Calculated properties

crystal & symmetry & functional & remark & result \\
\hline
Ca$_3$RhGa$_3$Ge$_2$ & P$\bar{6}$2m & r2SCAN & - & electric field gradient V$_{zz}$ at Ga -6.86 ×10²¹ V/m²; EFG asymmetry parameter η at the Ga site 0.24; unsigned quadrupole coupling constant (QCC) of Ga 28.4 MHz; highest-frequency Ga NQR line 14.3 MHz; electric field gradient V$_{zz}$ at Ge -16.6 ×10²¹ V/m²; EFG asymmetry parameter η at the Ge site 0.00 \\
Sr$_4$Mg$_3$Pd$_2$ & C2/m & r2SCAN & metallic, and in good metals electrons carry most of the heat & bulk/shear modulus ratio 2.07; speed of longitudinal sound waves 3.33 km/s; transverse speed of sound 1.80 km/s; average acoustic velocity 2.01 km/s; Debye temperature (Θ$_D$) 190 K; minimum lattice thermal conductivity κ$_{min}$ 0.39 W m-1 K-1 \\
SrBiO$_2$Cl & Cmcm & r2SCAN & - & Bi 6s electron count per atom (filled states) 1.6; centre of gravity of the occupied Bi 6s states with respect to the top of the valence band -8.08 eV; Bi 6p electron count per atom (filled states) 1.5; centre of gravity of the occupied Bi 6p states with respect to the top of the valence band -3.00 eV; O 2p electron count per atom (filled states) 5.1; centre of gravity of the occupied O 2p states with respect to the top of the valence band -1.93 eV \\
alpha-sodium disulfide & - & r2SCAN & - & pressure coefficient of the band gap dE_g/dP -33.0 meV/GPa; computed band-gap deformation potential dE_g/d ln V 0.98 eV; computed a$_V$ (lowest direct gap) -0.56 eV; bulk modulus under hydrostatic loading 29.7 GPa \\
MnThI$_6$ & P$\bar{3}$1m & r2SCAN+U+rVV10 shifted to the HSE06 gap & - & zero-frequency electronic refractive index 2.13; high-frequency dielectric constant ε$_∞$ 4.56; optical constant n at 589 nm 2.24; birefringence Δn at long wavelengths 0.088; birefringence (λ = 589 nm) 0.106; Abbe number (ν$_d$) 14 \\
PbGa$_2$Br$_4$ & Cmmm & r2SCAN+rVV10 & - & Pb 6s electron count per atom (filled states) 2.0; centre of gravity of the occupied Pb 6s states with respect to the top of the valence band -8.03 eV; Pb 6p electron count per atom (filled states) 1.3; Ga 4s electron count per atom (filled states) 1.9; centre of gravity of the occupied Ga 4s states with respect to the top of the valence band -3.95 eV; Ga 4p electron count per atom (filled states) 1.0 \\
Ti3TaC4 & Cmmm & r2SCAN & - & 3d-projected local density of states at the Fermi level per eV per titanium atom 0.29; 5d-projected local density of states at the Fermi level per eV per tantalum atom 0.24; 2p-projected local density of states at the Fermi level per eV per carbon atom 0.13 \\
V$_8$MoCr$_2$ & C2/m & r2SCAN & - & electric field gradient V$_{zz}$ at Mo -1.41 ×10²¹ V/m²; EFG asymmetry parameter η at the Mo site 0.10; unsigned quadrupole coupling constant (QCC) of Mo 0.748 MHz; highest-frequency Mo NQR line 0.224 MHz; electric field gradient V$_{zz}$ at Cr -0.80 ×10²¹ V/m²; EFG asymmetry parameter η at the Cr site 0.05 \\
LiPbAuSe$_2$ & P2/c & r2SCAN+rVV10 shifted to the HSE06 gap & - & computed absorption onset relative to the band gap 1.19 eV; direct-transition absorption onset at α = 10 × 10⁴ cm⁻¹ 2.62 eV; direct absorption coefficient at 589 nm 0.98 per μm; photovoltaic efficiency limit of a 0.5 μm film from direct optical transitions 7.6 % \\
LaMoO$_4$F (lanthanum fluoride molybdate) & C2/m & r2SCAN & - & E$_{hull}$ 29 meV/atom; cohesive energy (E$_{coh}$) 6.16 eV per atom; ρ 4.05 g cm⁻³ \\
Sr2MgWN4 & Pmmn & r2SCAN & - & unsigned quadrupole coupling constant (QCC) of Mg 4.78 MHz; highest-frequency Mg NQR line 1.41 MHz; electric field gradient V$_{zz}$ at W -22.0 ×10²¹ V/m²; EFG asymmetry parameter η at the W site 0.04 \\
KAg$_2$LaCl$_6$ & R3 & r2SCAN+rVV10 & - & in-plane (ab) hole effective mass 1.7 m0; hole effective mass along [001] 1.1 m0 \\
Mn11Fe(PO4)12 & Pm & r2SCAN+U & - & electron effective mass along [010] 0.80 m0; c-axis electron effective mass 3.2 m0 \\
Ti$_5$Mn$_4$Au & P4/mmm & r2SCAN & - & net magnetic moment μ 0.22 μ_B/atom \\
Ag$_2$TiTe$_3$O$_{12}$ & C2/m & r2SCAN shifted to the HSE06 gap & - & zero-frequency electronic refractive index 1.96; high-frequency dielectric constant ε$_∞$ 3.83; optical constant n at 589 nm 2.02; birefringence Δn at long wavelengths 0.087; birefringence (λ = 589 nm) 0.110; direct-transition absorption onset at α = 1 × 10⁴ cm⁻¹ 3.19 eV \\
Mg$_6$RhPd$_5$ & Cmmm & r2SCAN & - & 4d-projected local density of states at the Fermi level per eV per rhodium atom 0.26; 4d-projected local density of states at the Fermi level per eV per palladium atom 0.17 \\